Calculated properties

At the r2SCAN level, the (100) surface of Cu2ZnAl2 (space group Pmmn) (6.1 Å film) shows a density of states within about 0.2 eV of the Fermi level of 0.336 states/eV per atom.

According to r2SCAN+SOC, the (110) surface plane of tetragonal Al₂AuSc₃ (space group P4/mmm, #123) (7.2 Å thick) has a surface energy of 1.36 J/m2.

At the HSE06 level, WMoPt4 (space group P4/mmm) shows a density of states within about 0.2 eV of the Fermi level of 0.550 states/eV per atom.

At the HISS level, In4Ga2N3As3 (space group P3m1) shows a density of states within about 0.4 eV of the Fermi level of 0.082 states/eV per atom.

According to MEAM (force field), tetragonal Co₃Fe₂Mn (space group P4/mmm, #123) (remark: without LO-TO splitting) has a highest zone-center phonon frequency of 288 cm-1.

According to LDA, the (010) surface plane of monoclinic In₃S₆Sb (space group P2₁/m, #11) (5.8 Å thick) has an ionization energy of 5.69 eV.

At the HSE06 level, a neutral Si interstitial in Na4BeAlSi4O12Cl (space group I-4) (46-atom cell, from the pure elements) shows a formation energy of 4.37 eV.

According to PBEsol, orthorhombic Al₄Cd₃Ga₄LiTi₄ (space group Fmm2, #42) has a density of states within about 0.4 eV of the Fermi level of 0.371 states/eV per atom and an energy of mixing from CdTiAlGa and LiTiAlGa in the Pmm2 structure of 1.436 meV/atom.